Calculations on an H atom (neighbours Ga at 1.52 Å (which has 3 O); nearest O at 2.31 and 2.80 Å) at an O vacancy holding two H (charge 0; as two H on metals; the missing O was bonded to 3 Ga; nearest metals Ga at 1.9 Å, Ga at 2.1 Å, Ga at 2.6 Å, Ga at 3.0 Å and Ga at 3.4 Å) in amorphous Ga-Zn oxide (Ga:Zn = 5:1) with LAK on r2SCAN geometries (remark: such values missed their lab check, which had only other elements; a learned potential made the glass) yield a nuclear quadrupole coupling constant C_Q of ²H of 0.091 MHz and a η (EFG) of 0.07.
Calculations on an H atom (of a hydroxyl; nearest O at 1.003 and 1.62 Å; its O has Zn at 1.98 Å (which has 4 O), Zn at 2.07 Å (4 O), Zn at 2.08 Å (4 O)) at interstitial H (charge -1; as a hydroxyl; nearest metals Zn at 2.2 Å, Zn at 2.4 Å, Zn at 2.5 Å, Zn at 2.5 Å and Zn at 2.6 Å) in amorphous In-Zn oxide (In:Zn = 1:2) with LAK on r2SCAN geometries (remark: such values missed their lab check, which had only other elements; a learned potential made the glass; it may ionize in a larger cell; metals trap two of the electrons, and in HSE06 such forms are almost never as stable as charge +1; includes a lasting rearrangement of the glass) yield a nuclear quadrupole coupling constant C_Q of ²H of 0.176 MHz and a η (EFG) of 0.08.